According to r²SCAN, Rh<sub>3</sub>Ge<sub>2</sub> (Cmcm) has a calculated band gap of 0.00 eV.
According to HSE06, Sr3SnAt2 (Immm) has a calculated band gap of 0.33 eV.
At the r²SCAN level, Zr2CuZn3 (P63/mmc) shows a calculated band gap of 0.00 eV.
At the r2SCAN+rVV10 level, C<sub>3</sub>H<sub>5</sub>N<sub>2</sub>NaO<sub>4</sub>S (P2<sub>1</sub>/c) shows a calculated band gap of 5.26 eV.